Computed values

Calculations on interstitial Ag near the a-HfO<sub>2</sub>/a-In<sub>3</sub>GaZn<sub>2</sub>O<sub>8</sub> interface (0.5 Å into the amorphous In3GaZn2O8 from interface 2, bonded to 4 O at charge +3, bonded to 3 O + 1 Zn at charge +1) with DFT-HSE06 (remark: one site in one model; the glass itself may hold the carrier; includes a wider rearrangement of the stack; this method missed its lab check) yield a transition level above valence band of amorphous In3GaZn2O8 (+3/+2) of 0.74 eV, a transition level below conduction band of amorphous In3GaZn2O8 (+3/+2) of 1.53 eV, a transition level above valence band of amorphous HfO2 (+3/+2) of 0.72 eV, a transition level below conduction band of amorphous HfO2 (+3/+2) of 4.84 eV, a transition level above valence band of amorphous In3GaZn2O8 (+2/+1) of 0.90 eV and a transition level below conduction band of amorphous In3GaZn2O8 (+2/+1) of 1.36 eV.
Calculations on Al on In's site with added H near the interface of amorphous Al2O3 on amorphous In3GaZn2O8 (2.3 Å into the amorphous In3GaZn2O8 from interface 1) with HISS (remark: one site in one model; one charge is only metastable; the same calculation in HSE06 missed its lab check) yield a transition level above valence band of amorphous In3GaZn2O8 (+1/0) of 4.80 eV.